First-principles data

| crystal | symmetry | method | remark | ΔEf [eV/atom] |
|---|---|---|---|---|
| HgBa2CdO4 | P4/mmm | rSCAN | doubtful: it includes the strain energy of another functional's geometry | -1.78 |
| In3BP2As2 | Pm | PBE | - | 0.07 |
| As3Se2S | P-3m1 | PET-MAD-S 1.6 (machine-learned potential) | - | 0.24 |
| AuNiSn2 | P-31m | PBE | - | -0.09 |